First-principles data

| formula | space group | case | method | remark | result |
|---|---|---|---|---|---|
| GaCrO3 | C2/m | - | DFT (r2SCAN) | - | volume per atom 10.5 Å³/atom |
| AsPO5 | P41212 | - | DFT (r2SCAN) | - | crystal density 4.04 g/cc; signed distance to the hull of all other phases (positive above) 213 meV atom⁻¹; cohesive energy per atom 4.45 eV atom⁻¹ |
| Mg2CdWO6 | R3 | - | AMSET (on r2SCAN's bands) | - | electron mobility (μe) in the PD 8.6 cm2/V·s; hole mobility in the photodiode 12.8 cm2/V·s |
| Sn3WO6 | C2/c | - | r2SCAN+rVV10 | - | E_f -1.80 eV atom⁻¹ |
| Zr5Re | C2/m | - | r2SCAN, with independent particles | - | thin-film extinction coefficient (k) at λ = 193 nm 2.50; film refractive index at 193 nm 0.97 |
| LaMn4Al8 | I4/mmm | - | DFT (r2SCAN) | - | maximum local magnetic moment 2.96 μ_B; magnetization 0.00 T; absolute spin polarisation at the Fermi level 0.00 %; E(lowest non-FM order) − E(FM) -9 meV per magnetic atom |
| MgTe | F-43m | - | Meep, on r2SCAN with the gap of HSE06 | - | wire-grid PER at 193 nm 27.7 dB; wire grid polarizer transmission (193 nm) 28 % |
| Ga2TeSe2 | I41md | - | ensemble Monte Carlo (on r2SCAN's valleys corrected by HSE06) | - | electron drift velocity reduction from E_peak to 2E_peak 13 %; maximum of the electron velocity–field curve 0.55 10⁷ cm/s; applied field needed to bring electrons to 90% of their highest drift velocity 71 kV/cm; longitudinal electron mobility (∥ E, Monte Carlo) 100 cm2/V·s; average energy per electron in an electric field of 100 kV/cm 0.098 eV; mean electron velocity over the first 50 nm of travel (E = 100 kV/cm) 0.56 10⁷ cm/s |
| ordered Cd0.8Zn0.2S | R3m | - | DD-RSH-CAM with spin-orbit coupling | - | computed E_gap 2.75 eV |
| MoCoB2(102) surface | Pnma | no spin | DFT-PBEsol | - | electron work function 4.16 eV |
| pyrite-type MgSe2 | Pa-3 | - | r2SCAN+rVV10 | - | phonon thermal conductivity κph in the direction where it is highest, from the Boltzmann equation with r2SCAN at room temperature 7.39 W m-1 K-1 |
| Ba2Pd3 | Cmce | - | phonons alone in r2SCAN, at 300 K | - | electron mean free path λ at room temperature (r2SCAN, with any SOC correction) 17.3 nm; ρph(300 K) from r2SCAN with any SOC correction 32.62 μΩ-cm |
| SrAl12O19 | P63/mmc | - | r2SCAN+rVV10 | - | crystal density 4.05 g/cc; signed distance to the hull of all other phases (positive above) -8 meV atom⁻¹; cohesive energy per atom 6.54 eV atom⁻¹ |
| SrYPd | P21/c | - | r2SCAN, from the optical spectrum | - | intraband plasma frequency 2.07 eV |
| Y12MgNi6 | Im-3 | - | DFT (r2SCAN) | the magnetic order is undecided | maximum local magnetic moment 0.06 μ_B; magnetization 0.04 T; absolute spin polarisation at the Fermi level 2 %; E(lowest non-FM order) − E(FM) 1 meV per magnetic atom |
| BaFe2O4 | Cmc21 | - | HSE06, on the structure from r2SCAN+U, of the electrons alone, at long wavelengths | - | birefringence δ 0.075; real part of the refractive index 1.977 |
| MgZnTeSe | R3m | - | G0W0 with spin-orbit coupling | - | computed E_gap 2.83 eV |
| LaYO2(O2) | Cm | temperature: 300 | Boltzmann equation in the hybrid HSE06 | - | mean phonon thermal conductivity at room temperature from Boltzmann transport with the HSE06 hybrid functional 7.38 W m-1 K-1; HSE06 Boltzmann-transport lattice thermal conductivity κl along the poorest-conducting direction at room temperature 5.99 W m-1 K-1; anisotropy factor κ_lat(max)/κ_lat(min) at room temperature from the BTE with the HSE06 hybrid functional 1.38; average phonon linewidth-to-frequency ratio at room temperature from the Boltzmann transport equation with HSE06 2.14 %; ratio of coherences' conductivity κC to total lattice thermal conductivity at room temperature (Boltzmann equation, HSE06) 2.71 % |
| Tl3SiTe3 | P-1 | - | hybrid DFT (HSE06) | - | computed E_gap 1.55 eV |
| Cd5Te4S | Imm2 | - | r2SCAN+rVV10 | - | lattice thermal conductivity κa at room temperature from r2SCAN BTE calculations 3.23 W m-1 K-1; b-axis κl at room temperature obtained by solving the BTE with the r²SCAN functional 2.57 W m-1 K-1; κL along c at room temperature (r2SCAN-BTE) 3.02 W m-1 K-1; mean free path above which phonons carry half of the heat at room temperature (Boltzmann transport, r²SCAN) 149.6 nm; isotope-pure κph at room temperature, averaged over directions (BTE, r2SCAN) 2.96 W m-1 K-1; four-phonon contribution to the total scattering rate of heat-carrying phonons at room temperature (BTE, r2SCAN) 28.1 % |
| ZrGe7O16 | Immm | - | hybrid DFT (HSE06) | - | computed E_gap 3.82 eV |
| Mg4Pt2GaGe | P4/mmm | - | DFT (r2SCAN) | - | bulk modulus K 95 GPa |
| MgHgSi2P4 | I-4 | - | hybrid DFT (HSE06) | - | computed direct band gap 2.22 eV; computed band-gap energy (incl. SOC) 2.19 eV |
| K3MoO4 | Pmn21 | - | r2SCANh | - | computed E_gap 1.50 eV |